Calculated properties

[DFT-r2SCAN] TiBaO₃ (110) in P4mm, tetragonal perovskite structure, 16.8 Å slab, relaxed in the 1×1 cell, a cut that shares one atomic plane's atoms between the two sides, with O outermost on both sides, for the outermost O atom (remark: in r2SCAN the structure is unstable, or nearly so, even before it's strained; may depend on the slab's thickness): atomic displacement along the outward surface normal from the bulk-truncated position = -0.25 Å, lateral displacement relative to the bulk-terminated position = 0.06 Å, Bader effective charge Q = -1.17 e, shortest oxygen-titanium distance = 1.746 Å
[DFT-r2SCAN] LiF in Fm-3m, (211) surface, 15.5 Å slab, relaxed in the 1×1 cell, cut between atomic planes 0.81 Å apart, with Li and F outermost on both sides, for the Li atom 1.32 Å below the outermost atom (remark: the clean faces are a reconstruction, which may need heat to form): atomic displacement along the outward surface normal from the bulk-truncated position = -0.09 Å, lateral displacement relative to the bulk-terminated position = 0.10 Å, Bader effective charge Q = 0.91 e, shortest lithium-fluorine distance = 1.882 Å
[DFT-r2SCAN] AlN (111) in F4̄3m, N-terminated side of a relaxed Al/N-terminated slab, 20.2 Å thick, 1×1 surface cell, interlayer spacing 1.89 Å at the cut, N atom 2.34 Å beneath the outermost atom (remark: may depend on the slab's thickness): atomic displacement along the outward surface normal from the bulk-truncated position = -0.04 Å, lateral displacement relative to the bulk-terminated position = 0.00 Å, Bader effective charge Q = -2.36 e, shortest nitrogen-aluminum distance = 1.874 Å, local magnetic moment = 0.07 μB
[DFT-PBEsol] Co in P6₃/mmc, step edge parallel to [0001] between (101̄0) terraces, 8-fold coordinated Co atom (cutoff 2.92 Å) on the unreconstructed (31̄2̄0) vicinal surface, monolayer-high steps, 6.1 Å wide terraces with closely spaced top two planes, PBEsol minimum-energy edge termination with 7-fold coordinated Co as its least coordinated atom: outward displacement from the bulk position normal to the vicinal surface = -0.04 Å, average bond length change relative to bulk = -1.1 %, centre of the occupied d band (ε_d − E_F) = -2.10 eV, local magnetic moment = 1.80 μB
[DFT-PBEsol] Rh in Fm3̄m, step edge parallel to [11̄2] between (110) terraces, 6-fold coordinated Rh atom (neighbors within 3.20 Å) on the stepped (13 11 1̄) surface with 13.1 Å wide terraces and unreconstructed single-layer steps: outward displacement from the bulk position normal to the vicinal surface = -0.16 Å, average bond length change relative to bulk = -3.0 %, centre of the occupied d band (ε_d − E_F) = -2.24 eV
[DFT-r2SCAN] TiSi₂ (011) in Cmcm, C49 structure, axes a < c < b, 15.5 Å slab, relaxed in the 1×1 cell, a corrugated cut whose sides interlock by 0.40 Å, with Si outermost on both sides, for the Si atom 1.08 Å below the outermost atom: atomic displacement along the outward surface normal from the bulk-truncated position = -0.02 Å, lateral displacement relative to the bulk-terminated position = 0.02 Å, Bader effective charge Q = -0.47 e, closest Si–Si separation = 2.452 Å